PBEsol gives a Nb4Ru5Ir(100) slab in P-1, No. 2 (8.9 Å thick layer) an average DOS within approximately ±0.2 eV of the Fermi level of 0.748 states/eV per atom.